crystal & system & functional & remark & result \\
\hline
molybdenum & (Mg_Mo–v_Mo) defect complex, in the lowest form on its migration path & RPBE & a rival form or path lies close; the same calculation in PBEsol missed its lab check & defect relaxation volume -3.9 Å3 \\
single-silanol-terminated (101) surface of α-cristobalite SiO2 with a hydroxyl density of 4.9 nm⁻² & etch step (*O)3Si(NH2) + HF(g) → (*O)2SiF(NH2) + *OH (HF breaking the Si-O back bond), 1.63 nm² cell & transition-state theory on HSE06-D3(BJ)//r2SCAN+rVV10 & r2SCAN+rVV10 missed its lab check on barriers; a higher saddle may lie on the way & log10(r/s⁻¹) for barrier crossing per vacant site from the gas at 1 Torr and 250 °C -5.2; log10(r/s⁻¹) for barrier crossing per vacant site from the gas at 1 Torr and 600 °C -2.2; log10(k/s⁻¹) for barrier crossing from the adsorbed state at 25 °C -13.3; log10(k/s⁻¹) for barrier crossing from the adsorbed state at 250 °C -2.2; log10(k/s⁻¹) for barrier crossing from the adsorbed state at 600 °C 3.8 \\
H-covered Si(110) surface, apart from the reacting sites & reaction GeH3* + H* → GeH2* + H2(g) (elimination from an adsorbed fragment; the group's H leaves with the other site's H) at two bonded surface atoms (Ge-GeH3 and Ge-H), 1.25 nm² cell & RPBE//r2SCAN+rVV10 & not checked against measurements; may be too high, as the path was followed without spin & energy barrier 1.75 eV \\
hydroxylated α-Al2O3(0001), with 15.3 bridging OH per nm² & band of the O-H stretch of OH bonded to two Al (the higher in wavenumber of 2 such; 3 modes per cell) at the reacting site before the step O-H* + SiCl4 → O-SiCl3* + HCl, 1.4 nm² cell & DFT (PBEsol) & not checked against measurements; rough, from few k-points & IIR per cell (in-plane, x + y) 15 km/mol \\